DFT results

Task: estimate the PBE0-D3(BJ)/SMD//B3LYP-D4 result for NH3-mediated Si–Ge bond hydrolysis in SiH2(OH)–GeH3 (SiGe cluster model) in water (with 3 extra explicit water molecules and 1 M etchant, via an associative route) (remark: this method missed its lab check).
Answer: ΔG of the reactant complex vs. separated reactants (25 °C) 9.7 kJ/mol, ΔG_TS1 referenced to the separate reactants (Si–O bond making and H transfer, T = 25 °C) 42.6 kJ/mol, Gibbs free energy of the first intermediate (adduct) relative to the separated reactants at 25 °C 38.9 kJ/mol, Gibbs energy at 25 °C of the second transition state, where the silicon–germanium bond breaks, referenced to infinitely separated reactants 44.1 kJ/mol, ΔG of the second intermediate vs. separated reactants (bond broken, new group bound to the center, 25 °C) 6.0 kJ/mol and relative Gibbs energy of the third transition state (hydrogen transfer, 25 °C, separated reactants = 0) 17.0 kJ/mol

Task: estimate the PBE0-D3(BJ)/SMD//B3LYP-D4 result for Si–O bond cleavage in the low-k organosilicate cluster model Si(CH3)2(OH)–OSi(OH)3 by HF with HCl in aqueous solution (associative route in 1 M pre-associated etchant with 3 extra explicit solvent waters) (remark: this method missed its lab check).
Answer: ΔG of the reactant complex vs. separated reactants (25 °C) -4.2 kJ/mol, ΔG_TS1 vs. isolated reactants (Si–F bond making plus 2 H transfers, T = 25 °C) 44.3 kJ/mol, Gibbs free energy of the intermediate (adduct) relative to the separated reactants at 25 °C 43.9 kJ/mol, Gibbs free energy ΔG at 25 °C of the second transition state, involving cleavage of the Si–O bond and 2 hydrogen transfers, referenced to infinitely separated reactants 57.4 kJ/mol and relative free energy of the product complex (PC) at 25 °C, with the sum of the isolated reactants set to zero -11.1 kJ/mol

Q: What does ωB97M-V/C-PCM//B3LYP-D4 give for the aqueous cleavage of the Si-Ge bond of Si(GeH3)3-GeH3 (a cluster model of SiGe) by acid hydrolysis with H3O⁺ (3 further explicit waters, etchant at 1 mol/L, direct path with no adduct) (remark: this method missed its lab check; probably too high, as the hydronium must stay beside the bond)?
A: The ΔG of the reactant complex vs. separated reactants (25 °C) is 53.9 kJ/mol, the free energy of activation for Si–O bond formation with Si–Ge bond cleavage and 2 hydrogen transfers at 25 °C, measured from the isolated reactants is 214.0 kJ/mol and the relative free energy of the product complex (PC) at 25 °C, with the sum of the isolated reactants set to zero is 27.7 kJ/mol.

Q: What does LC-ωPBE-D3(BJ)/SMD//B3LYP-D4 give for the aqueous cleavage of the Si-Ge bond of SiH-Ge at a corner of a ten-atom cage cut from silicon and capped with H, as on a (111) face, with Si elsewhere (a cluster model of SiGe) by HF2⁻ (with 3 extra explicit water molecules and 1 M etchant, via an associative route) (remark: this method missed its lab check)?
A: The ΔG of the reactant complex vs. separated reactants (25 °C) is 25.7 kJ/mol, the relative Gibbs energy of TS1 (Si-F formation, 25 °C, separated reactants taken as zero) is 72.0 kJ/mol, the Gibbs free energy of the first intermediate (adduct) relative to the separated reactants at 25 °C is 67.7 kJ/mol, the ΔG of the second intermediate vs. separated reactants (bond broken, new group bound to the center, 25 °C) is 103.1 kJ/mol, the relative Gibbs energy of the third transition state (hydrogen transfer, 25 °C, separated reactants = 0) is 95.5 kJ/mol and the relative free energy of the product complex (PC) at 25 °C, with the sum of the isolated reactants set to zero is -6.5 kJ/mol.